Calculated properties

formula & space group & case & method & remark & activation barrier for capture of an electron at charge +1, Marcus model [eV] \\
\hline
monoclinic HfO2 & P21/c & Se on O's site, on the O site with 3 Hf neighbours at a mean 2.08 Å, net spin 1 μB at charge +1 and 0 μB at charge 0 & DFT (r2SCAN) & it has rearranged away from the named sites; one charge is never the lowest (negative U); such barriers missed their lab check, and real ones can be far lower & 1.32 \\